* C point defect in the Al$_8$Ga$_{28}$N$_{36}$ host: VASP (PBE+U) trap energy E$_T$ − E$_V$ 1.021 eV, temperature of the DLTS peak 468 K, optical emission energy E$_{em}$ 2.31 eV, radiative electron-capture coefficient C$_n$ 0.413 10⁻¹³ cm³/s
* Ca in 4 nm of Ga24In12N36: VASP (HSE06 on PBE+U geometries) trap energy E$_T$ − E$_V$ 0.4976 eV, classical barrier for electron capture 0.577 eV, base-10 logarithm of the SRH lifetime τ$_{SRH}$ -3.87 s, log10 of the internal quantum efficiency (IQE) at 10 A/cm² 1.89 %